Computed values

Stillinger-Weber (force field) gives ordered CdS0.5Se0.5 (Cm, no. 8) a total energy minus that of the Cm configuration in which 44% of pairs are unlike of 0.696 meV atom⁻¹. DFT (PBEsol) gives MgZn2O3 (Cm, no. 8) (Cm ordered phase, 39% dissimilar pairs) a total energy minus that of the Cm configuration in which 44% of pairs are unlike of 0.696 meV atom⁻¹.